Simulation summary

[r2SCAN+rVV10] P42/mnm MoO2(100) on R-3m CaGa2As2(10-14) (remark: this method failed a lab check: work of separation): work of separation (WoS) = 1.08 J/m²
[r2SCAN+rVV10] C2/m Lu2Si2O7(110) on P-3m1 MgBr2(0001): work of separation (WoS) = 0.29 J/m², shortest interfacial contact distance = 3.05 Å, interface dipole (ID) = 0.44 eV
[r2SCAN+rVV10] SnO(001) covered by HoN(100): work of separation (WoS) = 0.43 J/m², shortest interfacial contact distance = 3.54 Å, interface dipole (ID) = -0.43 eV
[r2SCAN+rVV10] OsAl2(001) covered by Ba5Sb4(001): work of separation (WoS) = 1.11 J/m², shortest interfacial contact distance = 2.70 Å, interface dipole (ID) = -1.37 eV
[r2SCAN+rVV10] KI(100) covered by CsHgF3(100): work of separation (WoS) = 0.57 J/m², shortest interfacial contact distance = 2.53 Å, interface dipole (ID) = 0.66 eV
[r2SCAN+rVV10] GaAs(110) covered by MoSe2(0001): work of separation (WoS) = 0.26 J/m², shortest interfacial contact distance = 3.52 Å, interface dipole (ID) = 0.04 eV
[r2SCAN+rVV10] film of CoAl(110) on ZrO2(100) (polar orthorhombic hafnia type) (remark: this method failed a lab check: a work of adhesion's change between two substrates): interfacial cleavage energy = 1.61 J/m², work of adhesion (capped at twice the metal surface energy) = 1.61 J/m², wetting angle θ = 113 deg
[r2SCAN+rVV10] Nb3Si2(100) covered by Nb3B2(111): work of separation (WoS) = 4.38 J/m², shortest interfacial contact distance = 2.08 Å, contact potential difference Φ(Nb3B2) − Φ(Nb3Si2) = 1.44 eV